At the r2SCAN+D3(BJ) level, the (10-10) face of Ca2Cu3Ga [P6_3/mmc] (13.8 Å thick) shows a calculated band-gap energy of 0.0 eV.
At the PBEsol level, Co2PdSn4 [P-1] shows a calculated band-gap energy of 0.0 eV.
At the rev-vdW-DF2 level, the (010) face of orthorhombic SnTi3 (5.2 Å thick) shows a calculated band-gap energy of 0.0 eV.
At the r²SCAN level, the (100) face of BaSi2Zn2 [I4/mmm] (8.9 Å thick) shows a calculated band-gap energy of 0.0 eV.
According to SOGGA, the (11-20) face of Al2CuNi [R3m] (4.1 Å thick) has a calculated band-gap energy of 0.0 eV.
According to HSEsol, CuSr2 [I4/mcm] has a calculated band-gap energy of 0.0 eV.
At the MS-B86bl level, a sheet of LuScS2Br2 [Pmm2] (2 layers) shows a calculated band-gap energy of 2.6 eV.
According to HSE06, the (100) surface of NaMg2AlSe4 [I-42m] (12.6 Å film) has a calculated band-gap energy of 2.5 eV.
At the HSE06 level, the (100) face of Co7Ga3 [C2/m] (11.3 Å thick) shows a calculated band-gap energy of 0.0 eV.
According to HSE12s+SOC, a slab cut parallel to the (101) plane of GeSiTa4 (thickness ≈ 8 Å, Pb substituted for the outermost Ge) has a calculated band-gap energy of 0.0 eV.
At the HSEsol level, the (001) face of Cr2W3 [P4/mmm] (7.6 Å thick) shows a calculated band-gap energy of 0.0 eV.
At the HSE06 level, a slab cut parallel to the (11-20) plane of Ni2Pt7 (thickness ≈ 7 Å, indexed as {211} in the underlying cubic cell, Au substituted for the outermost Pt) shows a calculated band-gap energy of 0.0 eV.
According to PBEsol, Cd3Te4Zn [I-42m] has a calculated band-gap energy of 0.8 eV.
According to PBEsol, the (10-10) face of B6MgSc2 [P6/mmm] (4.7 Å thick) has a calculated band-gap energy of 0.0 eV.
At the HSE06+D3(BJ) level, Cu2I6Rh [R-3] shows a calculated band-gap energy of 0.0 eV.
According to PBEsol+DMFT, CoCuTi2 [P4mm] has a calculated band-gap energy of 0.0 eV.